NiCoSc2O6 (P4mm, tetragonal) by GGA-PBE -> net spin moment 0.12 μB/atom
FePd3 (C2/m, monoclinic), on the lattice of Ni3Fe by GGA-PBE -> mean density of states in a window of roughly ±0.2 eV centred on EF 0.932 states/eV per atom, average Fermi velocity 3.596 10⁵ m/s, near-EF spin polarization -21.30 %, largest atomic spin magnetic moment 2.717 μ_B [expt.: unstrained FePd3 (Cu3Au type, Pm-3m): ordered moment 2.86 μB (for Fe)]
Ruddlesden–Popper Nb2SrLi2O7 (I4/mmm, tetragonal), -3% biaxial strain in the (001) plane by GGA-PBEsol -> strain component in the direction normal to (001) 4.446 %
Ca2TiCrO6 (P4/mmm) by GGA-PBE -> net spin moment 0.20 μB/atom
PtMoSe4 (Cmmm, orthorhombic) by vdW-DF (remark: doubtful: it includes the strain energy of another functional's geometry) -> formation enthalpy -0.08 eV per atom
HfTi2SiO8 (Pmmm), at 7.5 GPa by r²SCAN -> atomic volume 10.1 Å³ per atom
PbSnCO (P3m1) by rev-vdW-DF2 -> cell parameter a 3.668 Å, unit cell dimension c 6.599 Å, crystallographic density Dx 7.642 g/cm^3, average nearest-neighbor distance 2.221 Å
Ti2Hf2Si3Ge (Pm, monoclinic) by SevenNet-l3i5 (machine-learned potential) -> formation enthalpy -0.74 eV per atom
In2NbTaSe4 (P-6m2, hexagonal), at 4.5 GPa by GGA-PBEsol -> cell parameter a 3.312 Å, unit cell dimension c 35.94 Å, crystallographic density Dx 7.970 g/cm^3, average nearest-neighbor distance 2.612 Å, shortest In nearest-neighbour distance 2.792 Å, first-shell In bond distance (max.) 2.823 Å
24R-SiC (R3m), -0.75% uniaxial strain along [0001] by DFT-LDA -> strain averaged over the two transverse directions 0.074 %
Al3AgLa (I4mm, tetragonal) by r²SCAN -> formation enthalpy -0.47 eV per atom
Fe2SbTe (P-6m2, hexagonal) by PET-OMat-S (machine-learned potential) (remark: without LO-TO splitting) -> maximum zone-center phonon frequency (no LO-TO splitting) 199 1/cm
PtNiCu3 (P3m1) by SCAN (remark: doubtful) -> mean density of states in a window of roughly ±0.2 eV centred on EF 0.770 states/eV per atom
In3AsSb2 (I-4m2, tetragonal), +1.5% biaxial strain in the (001) plane by GGA-PBEsol -> cell parameter a 4.587 Å, unit cell dimension c 18.74 Å, crystallographic density Dx 5.584 g/cm^3, average nearest-neighbor distance 2.756 Å, shortest As nearest-neighbour distance 2.698 Å, first-shell As bond distance (max.) 2.698 Å
FeCuCl4 (Cmmm, orthorhombic) by GGA-PBEsol -> calculated bandgap 0.00 eV
wurtzite GaAs (P63mc), -1.5% uniaxial strain along [11-20] by revPBE -> energy difference ΔE with respect to the unstrained lattice 1.876 meV atom⁻¹, uniaxial stress σ (positive in tension) -1.514 GPa